Simulation summary

Within DFT (PBEsol), titanium copper nickel boride (Ti2Cu4Ni2B) (I4/mmm) (remark: without LO-TO splitting) is found to have an ω_max(Γ) of 617 cm^-1.
La2Pd4Pt2Al (C2/m) was studied in DFT (r2SCAN), where its shortest Pt–neighbor distance in the first coordination shell equals 2.473 Å and its maximum first-shell Pt–neighbour separation r_max equals 2.473 Å.
C7H6N2 (P2_1) (at 2 GPa) was studied in sX-LDA, where its calculated E_g^dir equals 3.980 eV.
hafnium sulfide (HfS3) (P2_1/m) (+3% uniaxial strain along [100]) was studied in GLLB-SC, where its electron effective mass m* equals 0.62 m₀.
C2H10N2O5 (P2_12_12) (+2.4% biaxial strain in the (100) plane, other dimensions held) was studied in r²SCAN+D3(BJ), where its calculated E_g^dir equals 3.815 eV.
strontium titanium hafnium oxide (SrTi2HfO6) (P4/mmm) was studied in MACE-MPA-0 (machine-learned potential) (remark: without LO-TO splitting), where its ω_max(Γ) equals 775 cm^-1.
beta-Li3N (+1.5% shear strain between [11-20] and [1-100]) was studied in DFT (PBEsol), where its calculated E_g^dir equals 2.144 eV.
K5AgO2Se (P4/mmm) (-1% uniaxial strain along [001]) was studied in hybrid DFT (HSE06), where its cell volume per atom equals 28.6 Å3/atom.